First-principles data

We ran SevenNet-l3i5 (machine-learned potential) on WMo2N3 (P-6m2) (-2% uniaxial strain along [0001]) and found that its volume is 10 Å³ per atom. When ordered Ta0.4Nb0.6N (#8) (under biaxial strain of +2% in the (001) plane) is calculated with DFT-PBE, the DOS within ~0.2 eV of E_F is 0.067 states/eV per atom, the strain energy is 17.91 meV/atom and the average in-plane normal stress (+ tensile, − compressive) is 12.84 GPa. We ran DFT (r2SCAN) on AuAlSe2 (#164) (remark: without LO-TO splitting) and found that its maximum zone-center phonon frequency (no LO-TO splitting) is 321 cm⁻¹. When β-brass (CuZn) is calculated with DFT (r2SCAN), the bulk modulus K is 132 GPa. In experiments on it, the bulk modulus is 116.2 GPa (298 K, adiabatic). When FePtNi2 (#47) is calculated with DFT (LDA) (remark: doubtful: it includes the strain energy of another functional's geometry), the formation energy from the elements is -0.1 eV per atom. We ran TASK on Pb2ZrHfO6 (P4mm) and found that its directional harmonic mean hole mass ⟨1/m_h*⟩⁻¹ is 0.650 m_0. When Ni2GaSb (#31) (+2.4% axial strain in the [001] direction) is calculated with DFT-PBEsol, the longest Ni bond length in the first coordination shell is 2.953 Å and the average lateral strain is -0.725 %. When MnBi (#194) (under biaxial strain of +2.4% in the (0001) plane) is calculated with rVV10, the DOS within ~0.2 eV of E_F is 0.469 states/eV per atom, the avg. Fermi velocity v_F is 5.386 10⁵ m/s, the spin polarization near the Fermi level is 7.30 %, the maximum site-projected spin moment is 3.510 μB and the average in-plane normal stress (+ tensile, − compressive) is 2.125 GPa. In the lab, unstrained MnBi (low-temperature phase, NiAs type, P63/mmc) shows an ordered moment of 4 μB (for Mn, 10 K, neutron diffraction).